First-principles data

formula  symmetry  case  theory  result
alpha-ThCl4  -  -  HISS  calculated band gap 6.12 eV
Rh4Pt5Zn  P4/mmm  (101) face, film thickness 10.8 Å  HSE06  work function 4.80 eV
NbFeNi2  I4/mmm  -  PBEsol  formation energy -0.20 eV/atom
CoPdNi5  R3m  -  PET-OMat-S (machine-learned potential)  bulk modulus 196 GPa